DFT results

DD-r²SCAN run on monoclinic HfO2, O_i, net spin 1 μB at charge +1 and 0 μB at charge 0 (remark: the host also self-traps holes; such values missed their lab check) finished: vertical absorption energy for exciting a valence band electron to the defect at charge +1 = 3.19 eV